Calculated properties

## NNi6Zn2 in Fm-3m, No. 225, (111) face, d_slab = 12.5 Å
PBEsol results
WF: 5.3 eV

## Rh3Ga, (111) film, about 13 Å thick, with Al for the outermost Ga
HSE12s results
D(E) averaged from about 0.2 eV below to about 0.2 eV above E_F: 0.627 states/eV per atom